Crystal	Symmetry	Case	Method	Remark	Result
VFeGa	I4mm	-	r²SCAN+rVV10	-	density of states within about 0.2 eV of the Fermi level 0.494 states/eV per atom; mean Fermi velocity 2.236 10⁵ m/s
ZrAgInSn	Pmmm	-	DFT-LDA	-	density of states within about 0.4 eV of the Fermi level 0.411 states/eV per atom
HgZnS2	Pmn21	(010) surface, 8.0 Å film	DFT-LDA	doubtful: it includes the strain energy of another functional's geometry	surface energy 0.47 J/m²
Ti3AlC	Pm-3m	Ge incorporated on the Ti sublattice (Ge_{Ti}), 1 out of 24	HSE	-	density of states within about 0.4 eV of the Fermi level 0.463 states/eV per atom
InAuZrTe3	P-1	Zn incorporated on the In sublattice (Zn_{In}), 1 out of 6	PET-OMat-S (machine-learned potential)	-	substitution energy 0.89 eV
SrMgAg	Pnma	-	HSE	-	density of states within about 0.4 eV of the Fermi level 0.440 states/eV per atom
CsBr2 (1 0 0)	I4/mmm	12.2 Å thick film	PET-MAD-S 1.6 (machine-learned potential)	-	surface energy 0.26 J/m²
YAlCO	P6_3mc	-	MACE-MPA-0 (machine-learned potential)	-	elastic constant C44 98.60 GPa; Poisson's ratio (Hill average) 0.250; longitudinal speed of sound in a polycrystal 8.099 km/s; transverse speed of sound in a polycrystal 4.678 km/s; elastic Debye temperature 647.6 K
Ag3VS3Se	R3m	neutral missing Ag atom (Va_{Ag}), relative to the pure elements, supercell of 32 atoms	GGA-PBEsol	-	formation energy 0.66 eV
Ti2MnTe6	-	Cl substituting for Te (next to 2 Mn and 1 Ti) in a sheet, 1 in 18	r²SCAN+rVV10	-	density of states within about 0.4 eV of the Fermi level 0.329 states/eV per atom; spin polarisation near the Fermi level 39.65 %; net spin moment of the cell 11.23 μB; largest spin moment on one atom 3.998 μB
Sr3RhIn3Sn2	P-62m	-	HISS	-	density of states within about 0.2 eV of the Fermi level 0.565 states/eV per atom
magnesium tetraboride	Pnma	Sr incorporated on the Mg sublattice (Sr_{Mg}), 1 out of 8	optB88-vdW	-	calculated widest gap near the Fermi level 0.385 eV; calculated gap between filled and empty levels 0.385 eV
HfTi4Te10	P-3m1	-	r²SCAN+D3(BJ)	-	density of states within about 0.4 eV of the Fermi level 0.445 states/eV per atom
CuAgIn4As2Te4	C222	-	PET-OMat-S+D3(BJ) (machine-learned potential)	-	shear modulus (Hill average) 17.59 GPa; Young's modulus (Hill average) 47.10 GPa; highest zone-centre vibration of the computed cell 209.7 cm⁻¹; energy of mixing from CuIn2AsTe2 and AgIn2AsTe2 in the I-4m2 structure 0.130 meV/atom; Poisson's ratio (Hill average) 0.339; longitudinal speed of sound in a polycrystal 3.510 km/s
V3Al2C	P4_132	Pb incorporated on the Al sublattice (Pb_{Al}), 1 out of 8	r²SCAN	-	substitution energy 2.57 eV
Sr2TeS	P4/mmm	-	HSE06@PBE	-	calculated band gap 2.69 eV
LaYAuSi3	Fmmm	Zn incorporated on the Au sublattice (Zn_{Au}), 1 out of 4	r²SCAN+SOC	-	density of states within about 0.4 eV of the Fermi level 0.330 states/eV per atom
Hf4O	C2/c	Ta incorporated on the Hf sublattice (Ta_{Hf}) (14-fold site), 1 out of 24	BEEF-vdW	-	substitution energy 0.83 eV
cubic double perovskite strontium aluminum tantalate	-	Ca incorporated on the Sr sublattice (Ca_{Sr}), 1 out of 8	r²SCAN	-	substitution energy 0.32 eV
In6P4AsSb	P3m1	Si substituting for As, 1 in 4	mBEEF	doubtful: it includes the strain energy of another functional's geometry	substitution energy 1.31 eV
PuPt5	F-43m	Au substituting for Pt (6-fold site), 1 in 20	HSE	not the ground state; doubtful	net spin moment of the cell 16.9 μB
Ca4Rh2Zn3 (0 0 1)	C2/m	13.1 Å thick film	r²SCAN	-	mean distance to the nearest neighbour 2.692 Å; distance between the film's outermost nuclei 11.51 Å; shortest distance between two atoms 2.478 Å
ScZrIrAg (1 1 0)	F-43m	4.7 Å thick film	r²SCAN+SOC	-	work function 3.70 eV
Al2BPAs2 (11-20)	P3m1	9.4 Å thick film	HISS+SOC	-	calculated band gap 1.29 eV